Simulation summary

formula	case	method	remark	free-surface segregation energy, ΔE_seg^FS, relative to substitutional solute in bulk W, for the lowest-energy site on either fracture surface (negative = segregation favored) [eV]
Ru at the Σ9 (114)[1-10] symmetric tilt grain boundary in bcc W	one solute atom per 0.85 nm²	r2SCAN	not checked against measurements	-1.74